Simulation summary

GGA-PBEsol gives a neutral Al-on-vanadium antisite in Al2 Co9 V1 [P4/mmm] (48-atom supercell) (remark: doubtful) a density of states within about 0.4 eV of the Fermi energy of 1.423 states/eV per atom and a largest local spin magnetic moment μ_spin of 1.290 μ_B.